According to rev-vdW-DF2, the reaction ScI* → Sc* + I* on Al/Sc-terminated Al3Sc(111) (remark: this method missed its lab check; no saddle was found on the path) has an energy of the proposed path's top above the adsorbed reactant of 0.87 eV.
At the rev-vdW-DF2 level, the reaction Co(PF3)3* → Co(PF3)2* + PF3* on Co/Si-terminated CoSi(100) (remark: this method missed its lab check; no saddle, as the path falls straight to the products) shows an energy of the proposed path's top above the adsorbed reactant of 0.13 eV.
According to r2SCAN+rVV10//rev-vdW-DF2, the reaction Ru(CH3)Cl(CO)3* → RuCl(CO)3* + CH3* on Ru(0001) (remark: the same calculation in rev-vdW-DF2 missed its lab check; no saddle, as the path falls straight to the products) has an energy of the proposed path's top above the adsorbed reactant of 0.22 eV.
At the rev-vdW-DF2 level, the reaction Mo(CH3C(CH2)(CH3)N)((CH3)3CN)* → Mo((CH3)3CN)* + CH3C(CH2)(CH3)N* on Si-terminated tetragonal MoSi2(112) (remark: this method missed its lab check; a much lower path may exist; no saddle, and the path may rise further) shows an energy of the proposed path's top above the adsorbed reactant of 1.11 eV.